DFT results

Sc<sub>2</sub>InGaN<sub>4</sub> (Cm, no. 8) | HSE06 hybrid DFT | calculated smallest direct gap 2.612 eV